First-principles data

Formula; Space group; Method; Result
monoclinic Bi4 O11 V2; C2; DFT-r2SCAN; "Bader partial charge averaged over Bi sites 2.00 e; Bader partial charge averaged over V sites 2.28 e; Bader partial charge averaged over O sites -1.14 e"
tetragonal As4 Ni1 Rh3 Sr2; P-4m2; DFT-r2SCAN; "Bader partial charge averaged over Sr sites 1.40 e; Bader partial charge averaged over Ni sites 0.02 e; Bader partial charge averaged over Rh sites -0.47 e; Bader partial charge averaged over As sites -0.35 e"
tetragonal Au1 Ga1 Zr4; P4/mcc; DFT-r2SCAN; "Bader partial charge averaged over Zr sites 0.82 e; Bader partial charge averaged over Au sites -1.69 e; Bader partial charge averaged over Ga sites -1.59 e"
orthorhombic Co1 Cr2 S3 Se1; Imm2; DFT-r2SCAN; "Bader partial charge averaged over Co sites 0.92 e; Bader partial charge averaged over Cr sites 1.38 e; Bader partial charge averaged over Se sites -0.80 e; Bader partial charge averaged over S sites -0.96 e"
trigonal Be2 H8 Na1 Pu1; P-3; DFT-r2SCAN; "Bader partial charge averaged over Na sites 0.87 e; Bader partial charge averaged over Pu sites 1.85 e; Bader partial charge averaged over Be sites 1.62 e; Bader partial charge averaged over H sites -0.74 e"
tetragonal Al4 Ge2 La2 Pd1; I4/mmm; DFT-r2SCAN; "Bader partial charge averaged over La sites 1.23 e; Bader partial charge averaged over Pd sites -3.88 e; Bader partial charge averaged over Al sites 1.30 e; Bader partial charge averaged over Ge sites -1.90 e"
Cr2Pd6Pt; Fmmm; DFT-r2SCAN; "Bader partial charge averaged over Cr sites 1.00 e; Bader partial charge averaged over Pd sites -0.24 e; Bader partial charge averaged over Pt sites -0.55 e"
tetragonal Au1 Po2 Rb1; P4/mbm; r2SCAN+rVV10; "Bader partial charge averaged over Rb sites 0.76 e; Bader partial charge averaged over Au sites -0.39 e; Bader partial charge averaged over Po sites -0.19 e"
orthorhombic C1 Ga1 Ta3; Cmcm; DFT-r2SCAN; "Bader partial charge averaged over Ta sites 1.07 e; Bader partial charge averaged over Ga sites -1.16 e; Bader partial charge averaged over C sites -2.05 e"
trigonal H2 La2 Se1 Te1; P-3m1; DFT-r2SCAN; "Bader partial charge averaged over La sites 1.80 e; Bader partial charge averaged over H sites -0.62 e; Bader partial charge averaged over Te sites -1.11 e; Bader partial charge averaged over Se sites -1.24 e"
Sr2Pd5Ga3; Ibam; DFT-r2SCAN; "Bader partial charge averaged over Sr sites 1.43 e; Bader partial charge averaged over Pd sites -0.73 e; Bader partial charge averaged over Ga sites 0.27 e"
BF3; P21/c; r2SCAN+rVV10; "Bader partial charge averaged over B sites 2.51 e; Bader partial charge averaged over F sites -0.84 e"
fluorite-type LaH2; Fm-3m; DFT-r2SCAN; "Bader partial charge averaged over La sites 1.58 e; Bader partial charge averaged over H sites -0.79 e"
orthorhombic B7 Fe1 Hf3; Cmcm; DFT-r2SCAN; "Bader partial charge averaged over Hf sites 1.69 e; Bader partial charge averaged over Fe sites 0.39 e; Bader partial charge averaged over B sites -0.78 e"
La8Co3Pt; P1; DFT-r2SCAN; "Bader partial charge averaged over La sites 0.75 e; Bader partial charge averaged over Co sites -1.35 e; Bader partial charge averaged over Pt sites -1.91 e"
tetragonal Ga1 Ni9 Sb2; P4/mmm; DFT-r2SCAN; "Bader partial charge averaged over Ni sites -0.13 e; Bader partial charge averaged over Ga sites 0.43 e; Bader partial charge averaged over Sb sites 0.36 e"
monoclinic Br3 La6 Ni1 Os2; C2/m; r2SCAN+rVV10; "Bader partial charge averaged over La sites 1.33 e; Bader partial charge averaged over Ni sites -1.47 e; Bader partial charge averaged over Os sites -1.98 e; Bader partial charge averaged over Br sites -0.84 e"
rhombohedral Al1 Pt2 Sn4; R-3m; DFT-r2SCAN; "Bader partial charge averaged over Pt sites -1.64 e; Bader partial charge averaged over Al sites 1.53 e; Bader partial charge averaged over Sn sites 0.44 e"
BaSc2Se4; Pnma; r2SCAN+rVV10; "Bader partial charge averaged over Ba sites 1.43 e; Bader partial charge averaged over Sc sites 1.82 e; Bader partial charge averaged over Se sites -1.27 e"
hexagonal C6 La3 Mn2; P6_3/m; DFT-r2SCAN; "Bader partial charge averaged over La sites 1.65 e; Bader partial charge averaged over Mn sites 0.70 e; Bader partial charge averaged over C sites -1.06 e"
orthorhombic Nb3 Pt3 Rh2; Pmmm; DFT-r2SCAN; "Bader partial charge averaged over Nb sites 1.26 e; Bader partial charge averaged over Rh sites -0.55 e; Bader partial charge averaged over Pt sites -0.89 e"
hexagonal Sc3 Zn1; P6_3/mmc; DFT-r2SCAN; "Bader partial charge averaged over Sc sites 0.97 e; Bader partial charge averaged over Zn sites -2.42 e"
monoclinic Ir1 Pt3 Rh4; C2/m; DFT-r2SCAN; "Bader partial charge averaged over Rh sites 0.17 e; Bader partial charge averaged over Ir sites -0.01 e; Bader partial charge averaged over Pt sites -0.22 e"
triclinic Ag1 Au4 Pd1; P-1; DFT-r2SCAN; "Bader partial charge averaged over Pd sites 0.07 e; Bader partial charge averaged over Ag sites 0.27 e; Bader partial charge averaged over Au sites -0.09 e"
monoclinic Fe2 K2 Np1 O6; Cm; r2SCAN+U; "Bader partial charge averaged over K sites 0.85 e; Bader partial charge averaged over Fe sites 1.46 e; Bader partial charge averaged over Np sites 2.73 e; Bader partial charge averaged over O sites -1.23 e"
tetragonal Al4 Cu1 Rh2; P4/mmm; DFT-r2SCAN; "Bader partial charge averaged over Rh sites -3.33 e; Bader partial charge averaged over Cu sites -0.62 e; Bader partial charge averaged over Al sites 1.82 e"
CsTmZnS3; Cmcm; r2SCAN+rVV10; "Bader partial charge averaged over Cs sites 0.83 e; Bader partial charge averaged over Tm sites 1.98 e; Bader partial charge averaged over Zn sites 0.86 e; Bader partial charge averaged over S sites -1.22 e"
orthorhombic Ir2 La1 Mg3 Rh1 Y2; Amm2; DFT-r2SCAN; "Bader partial charge averaged over La sites 1.28 e; Bader partial charge averaged over Y sites 1.63 e; Bader partial charge averaged over Mg sites 1.42 e; Bader partial charge averaged over Rh sites -3.33 e; Bader partial charge averaged over Ir sites -2.74 e"
monoclinic Cu3 Fe2 O18 Se6; P2_1/c; r2SCAN+U; "Bader partial charge averaged over Cu sites 1.30 e; Bader partial charge averaged over Fe sites 1.99 e; Bader partial charge averaged over Se sites 2.10 e; Bader partial charge averaged over O sites -1.14 e"
monoclinic Mn1 Ta1 Ti3; C2/m; DFT-r2SCAN; "Bader partial charge averaged over Ti sites 0.70 e; Bader partial charge averaged over Ta sites -0.82 e; Bader partial charge averaged over Mn sites -1.28 e"
Y4Rh4Ge3; C2/c; DFT-r2SCAN; "Bader partial charge averaged over Y sites 1.67 e; Bader partial charge averaged over Rh sites -1.24 e; Bader partial charge averaged over Ge sites -0.57 e"
hexagonal Fe1 Ga1 Nd3 S7; P6_3; DFT-r2SCAN; "Bader partial charge averaged over Nd sites 1.99 e; Bader partial charge averaged over Fe sites 1.07 e; Bader partial charge averaged over Ga sites 1.32 e; Bader partial charge averaged over S sites -1.19 e"